{"compound": "TiV2NiSi2(11-20) slab", "space_group": "R-3m", "system": "3.7 Å film", "method": "r2SCAN+rVV10", "electron work function [eV]": 5.06}
{"compound": "BaNiGa2(001) slab", "space_group": "Cmcm", "system": "10.6 Å film", "method": "hybrid DFT (HSE06)", "electron work function [eV]": 3.18}
{"compound": "Sr2Pd2Bi3(100) slab", "space_group": "C2/m", "system": "15.9 Å film", "method": "WC", "electron work function [eV]": 2.77}
{"compound": "VPtS4", "space_group": "C2/m", "system": "sheet, 1 layer", "method": "DFT (LDA)", "electron work function [eV]": 5.96}
{"compound": "BaMnRhP2(100) slab", "space_group": "I-4m2", "system": "3.9 Å film", "method": "hybrid DFT (HSE06)", "remark": "doubtful", "electron work function [eV]": 4.23}
{"compound": "NiCu", "system": "(001) thin film, about 12 Å thick, with Ag for the outermost Cu", "method": "DFT-PBEsol", "electron work function [eV]": 4.92}
{"compound": "Ga2Sn2Bi", "space_group": "P4/mbm", "system": "(100) surface, 4.3 Å film", "method": "DFT (r2SCAN)", "electron work function [eV]": 4.31}
{"compound": "VCo4Ga3", "system": "(100) film, about 8 Å thick ({110} on the underlying cubic axes), with Ru for the outermost Co", "method": "hybrid DFT (HSE06)", "electron work function [eV]": 4.71}
{"compound": "MoPt2SiGe2(110) slab", "space_group": "Pmc2_1", "system": "9.9 Å film", "method": "mBEEF", "electron work function [eV]": 4.96}
{"compound": "Zr2Pt2Ga(010) slab", "space_group": "C2/c", "system": "5.6 Å film", "method": "DFT (r2SCAN)", "electron work function [eV]": 3.77}
{"compound": "MoPt5Cu4(101) slab", "space_group": "P4/mmm", "system": "5.4 Å film", "method": "AM05", "electron work function [eV]": 4.98}
{"compound": "Hf3Se(110) slab", "space_group": "Cmcm", "system": "10.1 Å film", "method": "HISS", "electron work function [eV]": 3.65}
{"compound": "V8Cr(100) slab", "space_group": "I4/mmm", "system": "4.4 Å film", "method": "DFT (r2SCAN)", "electron work function [eV]": 3.76}
{"compound": "Ru2CoNi(11-20) slab", "space_group": "P-6m2", "system": "3.9 Å film", "method": "hybrid DFT (HSE06)", "remark": "doubtful", "electron work function [eV]": 4.18}
{"compound": "NbSn2S6", "system": "atomically thin sheet", "method": "DFT (LDA)", "electron work function [eV]": 5.86}
{"compound": "InVCGe", "system": "atomically thin sheet", "method": "DFT (r2SCAN)", "remark": "doubtful", "electron work function [eV]": 3.84}
{"compound": "Sr4Pt2Au(10-11) slab", "space_group": "R-3m", "system": "8.8 Å film", "method": "SCAN+rVV10", "electron work function [eV]": 2.71}
{"compound": "TaPd2Cu", "space_group": "P4/mmm", "system": "(110) surface, 8.0 Å film", "method": "DFT (r2SCAN)", "electron work function [eV]": 4.51}
{"compound": "Y2ZrP3(100) slab", "space_group": "I4/mmm", "system": "9.7 Å film", "method": "r2SCAN+SOC", "electron work function [eV]": 3.61}
{"compound": "Ni2Si", "space_group": "P-62m", "system": "(10-10) surface, 5.5 Å film", "method": "r2SCAN+rVV10", "electron work function [eV]": 5.05, "lab value": "Ni2Si (Pnma): work function = 4.79 eV (polycrystal)"}
{"compound": "LaAgInGa(110) slab", "space_group": "F-43m", "system": "10.0 Å film", "method": "MS-B86bl", "electron work function [eV]": 3.36}
{"compound": "SrTaIr2Al(100) slab", "space_group": "I-4m2", "system": "6.3 Å film", "method": "DFT-PBEsol", "electron work function [eV]": 3.92}
{"compound": "YCu4Zn2(100) slab", "space_group": "I4/mmm", "system": "12.7 Å film", "method": "r2SCAN+SOC", "electron work function [eV]": 4.15}
{"compound": "YTaGe", "space_group": "P4/nmm", "system": "(100) surface, 8.0 Å film", "method": "vdW-DF3-opt1", "electron work function [eV]": 3.89}